With DD-PBE0 on HSE06 geometries, we obtain for a nearest-neighbor Be$_{\mathrm{Al}}$–S$_{\mathrm{N}}$ pair in wurtzite aluminium nitride (charge +1, spin 1/2, about Cs symmetry, nucleus: N with 4 Al at 1.89 to 1.90 Å, 2.89 Å from the atom with the most spin, mean of 2 alike) a ¹⁴N isotropic hyperfine coupling constant of 3.63 MHz, a ¹⁴N anisotropic hyperfine constant b (A∥ = a + 2b) of 2.62 MHz, a ¹⁴N NQCC of 0.24 MHz and a N↑ − N↓ in the atom's Voronoi cell of 0.045 electrons.